First-principles data

With r2SCAN, we obtain for the alloy Cu0.75Pt0.25 with atoms randomly distributed on an fcc lattice a mean QTAIM (Bader) charge of Pt of -0.52 e and a mean QTAIM (Bader) charge of Cu of 0.17 e.